Computed values

Compound, Space group, Case, experiment, Method, Remark, Result
Be2Cs2PAs, P-6m2, -, -, r2SCAN, -, calculated bandgap 0.49 eV
SrAs3, C2/m, on the lattice of SrP3, -, PBEsol, -, "near-Fermi-level density of states (DOS, window half-width ≈ 0.2 eV) 0.073 states/eV per atom"
TiAs2O6H2, P-3, on the lattice of TiAs2O6F2, -, rVV10, -, calculated minimum vertical band gap 2.986 eV
B4P3Sb, Amm2, -, -, LDA, -, calculated bandgap 0.48 eV
Sn3CSi6, Cm, -, -, LAK, -, calculated bandgap 0.42 eV
BiNi4Mn4Sb3, P-43m, -, -, r2SCAN, -, bulk modulus K 105 GPa
AlCu2Si, Fm-3m, -, -, HSE06, doubtful: the cell is unstable against strain in DFT, single-crystal elastic constant C11 48.39 GPa; single-crystal elastic constant C12 128.6 GPa; single-crystal elastic constant C44 -31.13 GPa
SnAlCaH, P3m1, -, -, PBEsol+D3(BJ), -, electron effective mass m* 0.21 m0
ZrSc4N4, I4/m, -, -, PBEsol, -, V/N 12.6 Å^3/atom
VHfS2Te2, P-6m2, on the lattice of HfMoS2Te2, -, r²SCAN+rVV10, without LO-TO splitting, highest phonon wavenumber at q = 0 (without LO–TO splitting) 378 cm^-1
InCs3Cl6, R-3, -, -, BLYP, -, single-crystal elastic constant C44 3.36 GPa; max. Γ phonon freq. (computed cell) 235.8 cm^-1; VRH Poisson's ratio 0.346; longitudinal sound velocity vl (polycrystalline) 2.297 km/s; polycrystalline shear wave velocity 1.114 km/s; Debye temperature ΘD from the average sound velocity 107.7 K
Zn5S3Te2, I-4m2, -, -, LDA, -, calculated bandgap 0.88 eV
Pt6CoFe2Hf3, C2/m, -, -, r²SCAN+rVV10, doubtful: it includes the strain energy of another functional's geometry, ΔH_mix relative to HfCoPt2 (P4/mmm) and HfFePt2 (P4/mmm) 9.299 meV atom⁻¹
zinc-blende GaAs, F-43m, -, thermal conductivity 46 W/(m K) (typical value), PET-OMAD-S (machine-learned potential), -, "lattice thermal conductivity at room temperature, averaged over x, y and z 32.49 W m⁻¹ K⁻¹; Tr(κL)/3 at room temperature with zero isotopic mass variance 33.05 W m⁻¹ K⁻¹"
NiCaC, P42/mmc, -, -, HSE12s, -, V/N 15.7 Å^3/atom
Mo2SSe2Te, Pm, -2% biaxial strain in the (001) plane, -, HSE06+D3, -, lowest zone-center optical phonon frequency (negative if imaginary) 113.6 cm^-1